First-principles data

formula & symmetry & case & functional & remark & result \\
\hline
silanol-terminated SiO₂(101) in the α-cristobalite structure, αOH = 4.9 OH/nm² (single silanols only) & - & reaction O-H* + CrO2Cl2 → O-CrO2Cl* + HCl (first ligand exchange), 1.63 nm² surface cell & HSE06-D3(BJ)//r²SCAN+rVV10 & not checked against measurements & adsorption energy before reaction (negative if bound) -0.51 eV; E(separated products) − E(separated reactants) -0.12 eV; energy change from separated reactants to products still adsorbed on the surface -0.34 eV; desorption energy of the volatile product 0.22 eV \\
capacitor stack at 0 V (film: wurtzite Al₀.₈₆Sc₀.₁₄N (0001), both electrodes: N-terminated WN (0001)) & - & 8 cation planes thick, ordered alloy with zigzag chains of the rarer cation, NiAs-type WN strained to fit the film, abrupt single-domain model, at the interface that the polarization points toward & r²SCAN+rVV10 & not checked against measurements; an electrode reconstructed & distance between the film's outermost cation plane and the first electrode plane 1.85 Å; corrugation of the electrode plane nearest the film 0.11 Å; area-normalized Bader charge of the adjacent half-electrode -6.82 e/nm²; average Bader charge of the film's outermost N atoms -2.27 e; largest outward offset of the film's N from its terminal cation layer -0.54 Å \\
monoclinic gallia & - & phosphorus substitutional on oxygen, oxygen site having 4 gallium neighbours, mean distance 2.01 Å, excess of spin-up over spin-down worth 0 μB at charge +5 and 1 μB at charge +4 & HISS & it has rearranged away from the named sites; the same atoms are lower as another defect; one charge is never the lowest (negative U); an unsure charge correction; the host also self-traps holes; from an extrapolated curve; such barriers missed their lab check, and real ones can be far lower & activation barrier for capture of a hole at charge +4, Marcus model 0.17 eV \\
cubic indium sesquioxide & - & sodium substitutional on indium, indium site having 6 oxygen neighbours, mean distance 2.18 Å, excess of spin-up over spin-down worth 1 μB at charge -1 and 0 μB at charge -2 & HISS & one charge is never the lowest (negative U); this method missed its lab check & (2-/-) CTL above the VBM 1.66 eV; (2-/-) CTL below the CBM 1.88 eV \\
cubic molybdenum & Im3̄m & B-N interstitial pair, 2.45 Å pair in a 108-site cell, first shells of 6 Mo for B and 4 Mo for N, 1 host atom common to both & RPBE on rescaled r²SCAN geometries & not checked against measurements; the interaction reaches far, so further shells and periodic images may matter & binding energy Eb (positive values indicate an attractive interaction) -0.506 eV \\
amorphous In-Ga-Zn oxide (In:Ga:Zn = 2:1:3) & - & In atom (neighbours O at 2.14, 2.17, 2.20, 2.23, 2.23 and 2.26 Å; nearest metal Zn at 2.98 Å), defect-free, quenched sample 3 & HSE06 ΔSCF on r²SCAN geometries & not checked against measurements; a learned potential made the glass & core-electron binding energy shift ΔCEBE of In 3d from the In mean in the defect-free film -0.07 eV \\
cubic titanium mononitride & Fm3̄m & (111) slab, 17.1 Å thick slab, stepped cut, 5.98 × 5.98 Å surface cell, γ = 60° & r²SCAN & r2SCAN probably overstates the clean faces' magnetism & work function Φ (the higher of its 2 distinct values) 5.38 eV \\
Ti–O bond cleavage in Ti(OH)₃-OTi(OH)₃ (a cluster model of TiO₂) by HF in aqueous solution & - & 1 M etchant, 4 more waters treated explicitly, bond from the metal to the incoming group forms first & ωB97M-V/SMD//B3LYP-D4 & this method missed its lab check; the change with temperature is unreliable; the metal has fewer neighbors than in many solids, so may react far more easily than its film; the metal may hold too few waters; ωB97M-V's barriers on metals are below measured ones; forms with a further bridge, which can be much lower, were left out & Gibbs free energy barrier at 80 °C (largest rise from the reactants or any preceding minimum) 42.9 kJ/mol; base-10 logarithm of the per-bond Eyring rate in s⁻¹ at 80 °C and an etchant concentration of 1 mol L⁻¹ 6.5 \\
the gas-phase abstraction NbH3Cp2 + Cl → NbH2Cp2 + HCl & - & - & r²SCAN-D4//ωB97X-D3(BJ) & the same calculation in ωB97M-V missed its lab check on transition metals' reaction enthalpies & ΔHr(T = 298 K) -174.9 kJ/mol \\
a 3-atom Bi cluster on bare NiAl(110) & - & unreacted with the surface & RPBE & the same calculation in r2SCAN+rVV10 missed its lab check & relative energy of the upright or heaped isomer with respect to the flat-lying isomer 2.70 eV \\
rhombohedral perovskite lanthanum aluminum oxide & - & nitrogen substitutional on oxygen, total magnetic moment 2 μB for q = +1 and 1 μB for q = 0 & HSE06 & one charge is never the lowest (negative U); the spin is unsure; the carrier changes its orbital on the way; such barriers missed their lab check, and real ones can be far lower & Eb (Marcus), electron capture, q = +1 2.48 eV; classical hole capture barrier at charge 0 from the configuration coordinate diagram 0.03 eV; activation barrier for capture of a hole at charge 0, Marcus model 0.01 eV \\
cubic IrAl & Pm3̄m & magnesium diffusion by exchange with a vacancy, replacing aluminum, with an aluminum-site vacancy as its partner & RPBE on r²SCAN geometries & not checked against measurements; activation energies built on it missed their lab check & migration barrier in all three dimensions 2.45 eV; peak energy of the highest impurity–vacancy exchange step, measured from the most strongly bound impurity–vacancy pair 2.45 eV \\